Formula & Symmetry & Functional & Result \\
\hline
Cs2Np2(PO4)F7 & P21/c & r2SCAN+U & n(Cs 5p) per atom summed over filled states 5.9; band center ε_5p − E$_{VBM}$ of occupied Cs states -6.37 eV; n(Np 6d) per atom summed over filled states 1.2; band center ε_6d − E$_{VBM}$ of occupied Np states -4.59 eV; n(Np 5f) per atom summed over filled states 3.6; band center ε_5f − E$_{VBM}$ of occupied Np states -1.00 eV \\
Mg6Rh & Cmcm & DFT-r2SCAN & n(Rh 4d) per atom summed over filled states 9.1; occupied Rh 4d band center relative to the Fermi level -2.12 eV \\
Sc2ZnSn & P4/mmm & DFT-r2SCAN & n(Sn 5p) per atom summed over filled states 3.5; occupied Sn 5p band center relative to the Fermi level -2.86 eV \\
Cs2KCuF6 & Fm-3m & DFT-r2SCAN & n(F 2p) per atom summed over filled states 5.7; band center ε_2p − E$_{VBM}$ of occupied F states -1.48 eV \\
NiZn$_{8}$ & I4/mmm & DFT-r2SCAN & n(Ni 3d) per atom summed over filled states 9.1; occupied Ni 3d band center relative to the Fermi level -1.97 eV; n(Zn 3d) per atom summed over filled states 10; occupied Zn 3d band center relative to the Fermi level -8.11 eV \\
Fr$_{2}$TlRhF$_{6}$ & Fm$\bar{3}$m & DFT-r2SCAN & n(F 2p) per atom summed over filled states 5.6; band center ε_2p − E$_{VBM}$ of occupied F states -3.96 eV \\
ReO3-type CaHfF$_{6}$ & - & DFT-r2SCAN & n(Hf 5d) per atom summed over filled states 1.4; band center ε_5d − E$_{VBM}$ of occupied Hf states -1.97 eV; n(F 2p) per atom summed over filled states 5.6; band center ε_2p − E$_{VBM}$ of occupied F states -1.04 eV \\
LuAl$_{3}$(BO$_{3}$)$_{4}$ & R32 & DFT-r2SCAN & n(Lu 5d) per atom summed over filled states 1.1; band center ε_5d − E$_{VBM}$ of occupied Lu states -3.19 eV; n(Lu 4f) per atom summed over filled states 14; band center ε_4f − E$_{VBM}$ of occupied Lu states -2.37 eV; n(Al 3p) per atom summed over filled states 0.7; band center ε_3p − E$_{VBM}$ of occupied Al states -4.46 eV \\
BaPtZn$_{2}$ & R3m & DFT-r2SCAN & n(Ba 5p) per atom summed over filled states 6.0; occupied Ba 5p band center relative to the Fermi level -14.15 eV; n(Pt 5d) per atom summed over filled states 9.4; occupied Pt 5d band center relative to the Fermi level -3.23 eV; n(Zn 3d) per atom summed over filled states 10; occupied Zn 3d band center relative to the Fermi level -7.50 eV \\
Mg6MnRh5 & Cmmm & DFT-r2SCAN & n(Mn 3d) per atom summed over filled states 5.6; occupied Mn 3d band center relative to the Fermi level -3.38 eV; n(Rh 4d) per atom summed over filled states 8.9; occupied Rh 4d band center relative to the Fermi level -1.87 eV \\
La$_{5}$RuIn$_{2}$ & Pbam & DFT-r2SCAN & n(In 5s) per atom summed over filled states 1.2; occupied In 5s band center relative to the Fermi level -5.14 eV; n(In 5p) per atom summed over filled states 2.2; occupied In 5p band center relative to the Fermi level -1.00 eV \\
Pt$_{5}$Ge & C2/m & DFT-r2SCAN & n(Pt 5d) per atom summed over filled states 9.0; occupied Pt 5d band center relative to the Fermi level -3.31 eV; n(Ge 4s) per atom summed over filled states 1.4; occupied Ge 4s band center relative to the Fermi level -10.08 eV; n(Ge 4p) per atom summed over filled states 2.7; occupied Ge 4p band center relative to the Fermi level -5.37 eV \\
AgNi$_{2}$O$_{4}$ & R$\bar{3}$m & r2SCAN+U & n(Ag 4d) per atom summed over filled states 9.5; occupied Ag 4d band center relative to the Fermi level -3.07 eV; n(Ni 3d) per atom summed over filled states 8.1; occupied Ni 3d band center relative to the Fermi level -3.75 eV; n(O 2p) per atom summed over filled states 5.0; occupied O 2p band center relative to the Fermi level -4.05 eV \\
MgZn$_{3}$ & P6$_{3}$/mmc & DFT-r2SCAN & n(Zn 3d) per atom summed over filled states 10; occupied Zn 3d band center relative to the Fermi level -7.94 eV \\
Tm(OH)$_{2}$Cl & Pnma & r2SCAN+rVV10 & n(Cl 3p) per atom summed over filled states 5.5; band center ε_3p − E$_{VBM}$ of occupied Cl states -1.49 eV \\
TaS$_{4}$I & C2/c & r2SCAN+rVV10 & n(Ta 5d) per atom summed over filled states 3.8; n(S 3p) per atom summed over filled states 4.2; occupied S 3p band center relative to the Fermi level -4.32 eV; n(I 5p) per atom summed over filled states 5.1; occupied I 5p band center relative to the Fermi level -2.34 eV \\
Ba2PdPt3Zn4 & P-4m2 & DFT-r2SCAN & n(Zn 3d) per atom summed over filled states 10; occupied Zn 3d band center relative to the Fermi level -7.28 eV \\
Sc$_{2}$Ni$_{4}$Ga$_{3}$ & Cmce & DFT-r2SCAN & n(Ga 4p) per atom summed over filled states 2.6; occupied Ga 4p band center relative to the Fermi level -3.47 eV \\
ThRh$_{2}$Cd & P4/mmm & DFT-r2SCAN & n(Th 6d) per atom summed over filled states 2.9; occupied Th 6d band center relative to the Fermi level -3.77 eV; n(Th 5f) per atom summed over filled states 0.7; occupied Th 5f band center relative to the Fermi level -2.88 eV; n(Rh 4d) per atom summed over filled states 8.4; occupied Rh 4d band center relative to the Fermi level -3.10 eV \\
Rb$_{2}$TcIBr$_{5}$ & I4mm & r2SCAN+rVV10 & n(Rb 4p) per atom summed over filled states 6.0; band center ε_4p − E$_{VBM}$ of occupied Rb states -9.74 eV; n(Tc 4d) per atom summed over filled states 5.4; band center ε_4d − E$_{VBM}$ of occupied Tc states -2.87 eV; n(I 5p) per atom summed over filled states 5.3; band center ε_5p − E$_{VBM}$ of occupied I states -1.36 eV \\
Lu$_{4}$NiGa$_{12}$ & Im$\bar{3}$m & DFT-r2SCAN & n(Lu 5d) per atom summed over filled states 2.5; occupied Lu 5d band center relative to the Fermi level -3.17 eV; n(Lu 4f) per atom summed over filled states 14; occupied Lu 4f band center relative to the Fermi level -5.20 eV; n(Ni 3d) per atom summed over filled states 8.9; occupied Ni 3d band center relative to the Fermi level -2.53 eV \\
SrRh2SnSb & P4/nmm & DFT-r2SCAN & n(Rh 4d) per atom summed over filled states 8.6; occupied Rh 4d band center relative to the Fermi level -2.48 eV; n(Sn 5s) per atom summed over filled states 1.5; occupied Sn 5s band center relative to the Fermi level -7.86 eV; n(Sn 5p) per atom summed over filled states 2.8; occupied Sn 5p band center relative to the Fermi level -2.99 eV \\
Ba$_{2}$Zr$_{3}$O$_{8}$ & C2/m & DFT-r2SCAN & n(Ba 5p) per atom summed over filled states 5.9; band center ε_5p − E$_{VBM}$ of occupied Ba states -10.03 eV; n(Zr 4d) per atom summed over filled states 1.8; band center ε_4d − E$_{VBM}$ of occupied Zr states -2.51 eV; n(O 2p) per atom summed over filled states 5.0; band center ε_2p − E$_{VBM}$ of occupied O states -1.55 eV \\
Ni8RuS8 & Fm-3m & DFT-r2SCAN & n(Ni 3d) per atom summed over filled states 8.8; occupied Ni 3d band center relative to the Fermi level -2.59 eV; n(Ru 4d) per atom summed over filled states 7.0; occupied Ru 4d band center relative to the Fermi level -3.10 eV; n(S 3p) per atom summed over filled states 4.5; occupied S 3p band center relative to the Fermi level -5.48 eV \\